## VPd7 [I4/mmm]
HSEsol results
average DOS within approximately ±0.2 eV of the Fermi level: 0.469 states/eV per atom

## UBC [Cmcm]
r2SCAN+SOC results
average DOS within approximately ±0.2 eV of the Fermi level: 1.405 states/eV per atom

## NiAgAl2 [P4/mmm], (110) surface, 12.3 Å film
PBEsol results
average DOS within approximately ±0.2 eV of the Fermi level: 0.284 states/eV per atom

## Ta2Au [Fmmm]
HSE06 results
average DOS within approximately ±0.2 eV of the Fermi level: 0.501 states/eV per atom
Fermi-surface average of v_F: 6.149 10⁵ m/s